Calculated properties

crystal; space group; case; functional; remark; result
methylated amorphous SiO2 with 2.8 Si-CH3/nm² and 1.4 OH/nm² (model of SiOCH); -; "reaction O-H* + RuCpEt(CO)2 → O-Ru(C5H5)(CO)2* + C2H6 (RuCpEt(CO)2 = dicarbonyl(cyclopentadienyl)(ethyl)ruthenium) at a full inhibitor layer of bis(dimethylamino)dimethylsilane (bound by SiMe2(NMe2)2 + H* → SiC4H12N* + C2H7N; 0.7 per nm²), 1.45 nm² periodic slab, gas held at 10 Pa"; transition-state theory on HSE06-D3(BJ)//r²SCAN+rVV10; "not checked against measurements; an unconfirmed saddle; one patch of a glass that a learned potential made; the slab may have a lower form; with estimated vibrations"; log10 of the surface reaction rate constant relative to the adsorbed state, k in s⁻¹, T = 250 °C -9.2
HfF4(100) slab; -; reaction Hf* + 4 F* + 3 HCOOH(g) → Hf vacancy + HfF(HCOO)3(g) + 3 HF(g) at a top Hf atom (originally bonded to 6 F), 1.52 nm² slab cell; ωB97M-V//r²SCAN+rVV10; r2SCAN+rVV10 missed its lab check on which materials etch; overall energy of reaction per atom etched 3.98 eV
ScSi; Cmcm; -; GGA-PBEsol; not checked against measurements; "Schottky defect formation energy per formula unit, non-interacting defects 4.53 eV; exchange antisite (A_B + B_A) formation energy, defects far apart 6.80 eV; E_FP(Sc) for a non-interacting vacancy and interstitial 7.71 eV; E_FP(Si) for a non-interacting vacancy and interstitial 5.22 eV"
amorphous In-Ga-Zn-O (In:Ga:Zn = 2:1:1); -; "Ga atom (with a share of the trapped electrons; neighbours O at 1.88, 1.92 and 1.98 Å; nearest metal In at 2.69 Å; 1.51 Å from the defect) at an O vacancy (charge 0; the missing O was bonded to 1 In, 1 Ga and 1 Zn; nearest metals Ga at 1.5 Å, In at 1.9 Å, Zn at 2.5 Å, Ga at 3.4 Å and Zn at 3.5 Å)"; LAK on r²SCAN geometries; "such values missed their lab check; a learned potential made the glass"; "C_Q (e²qQ/h) of ⁷¹Ga -22.2 MHz; asymmetry parameter η of the electric field gradient tensor 0.83"